Computed values

α-tellurium dioxide, Cd_{Te} defect by HSE06 (remark: this charge state isn't settled) → dNN(Cd–O) at q = 0 2.14 Å, Cd off-site displacement, q = 0 0.11 Å, dNN(Cd–O) at q = -2 2.17 Å, Cd off-site displacement, q = -2 0.03 Å